Calculated properties

Formula & System & Method & Remark & ¹⁷O QCC (C_Q) [MHz] \\
\hline
a-InGaZnO$_4$ model prepared by cooling at 270 K/ps & O atom (bonded to 2 In and 1 Ga at 1.84 to 2.14 Å), defect-free, quenched sample 5 & LAK on r²SCAN geometries & such values missed their lab check; a learned potential made the glass & 5.66 \\